Calculated properties

r²SCAN predicts that CsCl-type CaHg (Pm-3m) has a volume of 27 Å³ per atom. GGA-PBE predicts that IrNiW2 (Pmm2) (remark: without LO-TO splitting) has a highest zone-center phonon frequency of 221 cm⁻¹. DFT-LDA predicts that Hf2O8TaW (Cmmm) has a volume of 12 Å³ per atom. DFT-LDA gives K2NiF4-type MnO4Sr2 (remark: not the ground state; doubtful) a density of states within about 0.2 eV of the Fermi level of 0.141 states/eV per atom and a spin polarisation near the Fermi level of 87.58 %. PET-OMAD-S (machine-learned potential) gives NbO6Pb2Zr (P4/mmm) (uniaxial [100] strain of +1.2%) a volume of 14 Å³ per atom. GGA-PBE gives BiHf2KO6 (Fm-3m) a density of 8.167 g/cm³, a mean distance to the nearest neighbour of 2.245 Å, a lattice constant a of 8.292 Å and a shortest distance from Bi to another atom of 2.932 Å. r²SCAN predicts that Cl6CrK3Na (R-3m) (under 2 GPa) has a change in volume of -9.150 %. MS2 predicts that C2GePb2 (R3m) (remark: doubtful: it includes the strain energy of another functional's geometry) has a formation energy of 0.9 eV per atom.